MnPtNi2 (Pmm2), +1% biaxial strain in the (001) plane | DFT (LDA) | electronic DOS in a window of about ±0.2 eV centered on the Fermi energy: 1.234 states/eV per atom | mean Fermi velocity ⟨vF⟩: 2.203 10⁵ m/s | spin polarization near the Fermi level: 0.80 % | largest single-site spin moment (m_max): 3.399 μB
In1 Te2 (No. 164), (001) in-plane biaxial strain of +2%, no out-of-plane cell relaxation | PW91 | electronic DOS in a window of about ±0.2 eV centered on the Fermi energy: 0.632 states/eV per atom | E_strained − E_unstrained: 7.015 meV/atom | avg. in-plane stress (+ = tension): 1.780 GPa